Calculated properties

When a surface Ge atom (bonded to 3 Ge, and to Si of the adsorbate; 0.4 Å below the adsorbate-free surface's top heavy atom) beside the adsorbed product of the step SiH3(NiPr2) → SiH3* + NiPr2* on bare Ge(100) p(2×2) surface with tilted dimers (areal coverage of 0.78 per square nanometer) is calculated with PBEsol ΔSCF on r²SCAN+rVV10 geometries (remark: its lab check passed, but had no case like this; a 3p hole stands in for the 3d one; the product may have lower forms), the binding energy E_b of the germanium 3d5/2 level with respect to the vacuum level of the surface without adsorbates (calibrated to one measured line) is 33.71 eV and the Ge 3d5/2 core-level shift with respect to the substrate line is -0.11 eV.
We ran PBEsol ΔSCF on r²SCAN+rVV10 geometries on a surface Ge atom (bonded to H and 2 Ge, and to C of the adsorbate; 0.1 Å above the adsorbate-free surface's top heavy atom) beside reacted C2H2 (inserted into a surface Ge-Si bond) on Si0.5Ge0.5(100)-(2×1), with one H on each dimer atom (coverage 0.82 per nm²) (remark: one random arrangement of the alloy; a 3p hole stands in for the 3d one; other products may be lower) and found that its binding energy E_b of the germanium 3d5/2 level with respect to the vacuum level of the surface without adsorbates (calibrated to one measured line) is 34.04 eV and its Ge 3d5/2 core-level shift with respect to the substrate line is 0.36 eV.